Calculated properties

rev-vdW-DF2 predicts that the reaction SiCl3F* → SiCl3* + F* on Co/Si-terminated CoSi(100) (remark: not checked against measurements) has a reaction energy with each species adsorbed separately of -0.75 eV.